Computed values

formula; case; method; remark; result
an O vacancy with added H and Cl near the interface of SiO2 on Si0.75Ge0.25(001) strained to Si; 0.3 Å into the Si0.75Ge0.25 from interface 1; r²SCAN; "one site in one model; not checked against measurements"; "binding energy (positive if bound) w.r.t. free H and Cl atoms, total charge 0 before and after 5.62 eV; binding energy (positive if bound) relative to a free H atom and a free Cl atom (Fermi level at the VBM of Si0.75Ge0.25) 5.62 eV; binding energy (positive if bound) relative to a free H atom and a free Cl atom (Fermi level at mid-gap of Si0.75Ge0.25) 5.62 eV; binding energy (positive if bound) relative to a free H atom and a free Cl atom (Fermi level at the CBM of Si0.75Ge0.25) 5.62 eV"
bare Rh(111); ordered monolayer of the carboxylic acid C12H25NO2 (R-COOH → RCOO* + ½ H2, R = 11-aminoundecyl), 5.36 molecules per nm², 1 per cell; optB88-vdW on rev-vdW-DF2 geometries; not checked against measurements; energy change per molecule on reaction of the gas with the uncoated surface (negative if energy is released) -2.25 eV